DFT results

- adsorbate-free Al (111) facet, surface Al atom (bonded to H and 6 Al; 0.3 Å above the adsorbate-free surface's top heavy atom) beside the adsorbed product of the step H2 → H* + H* (H2 dissociates at a bond to H), surface coverage 0.91 nm⁻²: PBEsol ΔSCF on r²SCAN+rVV10 geometries (remark: its lab check passed, but had no case like this; the product may have lower forms) core-level Al 2p3/2 binding energy (from the Fermi level, calibrated to one measured line) 72.63 eV, core-level Al 2p3/2 binding-energy shift (relative to the substrate's own line) -0.01 eV
- bare α-Al2O3(1-102), surface Al atom (bonded to 5 O, and to Cl of the adsorbate; level with the adsorbate-free surface's top heavy atom) beside reacted SiMe3Cl (split into C3H9Si (on O) and Cl (on Al)), coverage 0.82 per nm²: r²SCAN ΔSCF on r²SCAN+rVV10 geometries (remark: its lab check passed, but had no case like this; its calibration, in a metal, may not carry over; other products may be lower) core-level Al 2p3/2 binding energy (from the vacuum level of the adsorbate-free surface, calibrated to one measured line) 79.12 eV